Computed values

GeNi4Si (space group P-6m2, no. 187) / RPBE / DOS near E_F (about ±0.2 eV): 0.620 states/eV per atom
KYTi2O6 (space group P4/mmm), on the lattice of KYHf2O6 / WC / harmonic average of the effective mass of holes over crystal directions: 1.522 mₑ
CsCl-type CaHg / MACE-MPA-0 (machine-learned potential) / Voigt–Reuss–Hill shear modulus: 17.95 GPa / VRH Young's modulus: 45.13 GPa / elastic tensor component C11: 50.81 GPa / elastic tensor component C12: 21.02 GPa / elastic tensor component C44: 20.34 GPa / Poisson's ratio (Hill): 0.257
LiNiSi2 (space group Cmcm, no. 63) / MACE-MPA-0 (machine-learned potential) (remark: doubtful: it relaxed to a cell whose proportions differ from the given one's by over 8%) / E_f: -0.28 eV per atom
PdNi3GeSi3 (space group Pm) / SevenNet-l3i5 (machine-learned potential) / incompressibility: 155 GPa
AsBrNa4 (space group I4/mmm, no. 139), -3% (001) biaxial strain, out-of-plane dimension fixed / PET-OMAD-S (machine-learned potential) (remark: without LO-TO splitting) / top zone-centre optical mode: 223 1/cm
GaNi2PTi2 (space group R3m, no. 160) / r2SCAN / calculated band gap E_g: 0.66 eV
AuMn (space group Pm-3m, no. 221), in the unit cell of MnZn / LDA (VWN) / total magnetic moment per atom: 0.00 μ_B/atom
GaInSe3 (space group R-3, no. 148) / PBE+D3(BJ) / volume per atom: 23.8 Å^3/atom
B4LiNa7O10 (space group P1, no. 1) / PBE+D3(BJ) (remark: doubtful) / harmonic average of the effective mass of holes over crystal directions: 6.749 mₑ
Ge3SiSn2 (space group Cm, no. 8), +0.5% uniaxial strain parallel to [010] / PET-OMAD-S (machine-learned potential) / volume per atom: 25.9 Å^3/atom
Hf2O6V (space group P-3m1, no. 164) / PBE / total magnetic moment per atom: 0.11 μ_B/atom
MoReS4 (space group P-6m2) / r2SCAN (remark: doubtful: it includes the strain energy of another functional's geometry) / E_f: -0.65 eV per atom
O2PbSn, atomically thin sheet, uniaxial Δa/a_0 = -0.75%, with a the shortest lattice vector / PBEsol / strain energy E_s: -0.024 meV/atom / uniaxial stress (tension positive): 0.016 N/m
GaAl2N3 (space group C222) / r2SCAN / volume per atom: 10.7 Å^3/atom
sinoite (N2OSi2), -0.5% uniaxial strain parallel to [001] / PBE / maximum first-shell bond length around oxygen: 1.639 Å / avg. transverse strain ε_T: 0.060 %
Al5CoTaTi (space group P4/mmm, no. 123) / LDA / DOS near E_F (about ±0.2 eV): 0.585 states/eV per atom
Be3MnAu3Hg (space group R3), +3% biaxial strain in the (0001) plane, other dimensions held / PET-OMat-S (machine-learned potential) / strain energy E_s: 17.64 meV/atom / average of the two in-plane principal stresses (tension taken as positive): 5.838 GPa
WSeTe, sheet / PBE (remark: doubtful) / IP: 4.58 eV
TaW3S7Se (space group P3m1), +1.5% biaxial strain in the (0001) plane / PBE+D3(BJ) / volume per atom: 18.5 Å^3/atom
In2SeTe, atomically thin sheet, both in-plane lattice constants changed by +2% / PBE (remark: doubtful) / IP: 5.42 eV
klockmannite CuSe (space group P6_3/mmc, no. 194), external pressure of 3 GPa / SCAN / DOS near E_F (about ±0.4 eV): 0.305 states/eV per atom
O5SiW (space group I4mm, no. 107), external pressure of 8 GPa / PBE (remark: doubtful) / harmonic average of the effective mass of holes over crystal directions: 1.324 mₑ
NbSi6Ta2 (space group C222, no. 21) / PBEsol / DOS near E_F (about ±0.2 eV): 0.372 states/eV per atom